When LiCuO2 in #141 is calculated with DFT-HSE06, the largest atomic moment is 1.01 μB and the magnetisation is 0.00 T.
When Lu6Th2V5Re3B32 in #6 is calculated with DFT-r2SCAN, the largest atomic moment is 0.62 μB, the size of the spin polarisation at Fermi level is 0.00 % and the lead of parallel spins over the best other order is -8 meV per magnetic atom.
We ran DFT-r2SCAN on Dy2Ni3B6 in #65 (remark: 4f moments left out; the magnetic order is undecided) and found that its largest atomic moment is 0.30 μB, its magnetisation is 0.06 T, its size of the spin polarisation at Fermi level is 18 % and its lead of parallel spins over the best other order is 3 meV per magnetic atom.
We ran r2SCAN+rVV10 on Sc2CoNi in #225 and found that its largest atomic moment is 1.36 μB, its magnetisation is 0.20 T, its size of the spin polarisation at Fermi level is 73 % and its lead of parallel spins over the best other order is 23 meV per magnetic atom.